Interstitial C in monoclinic HfO2 in P21/c (net spin 1 μB at charge -3 and 0 μB at charge -4, in a metastable form at charge -3) was studied in r²SCAN + one-dimensional multiphonon theory with HSE06 coupling (remark: one charge is never the lowest (negative U); the same atoms are lower as another defect; other routes probably dominate; the repulsion is overstated; depends on where the coupling is taken; such values missed their lab check badly, and real capture can be far faster), where its electron capture cross section by direct multiphonon emission at 300 K for the defect in charge state -3 equals 1.2e-21 cm².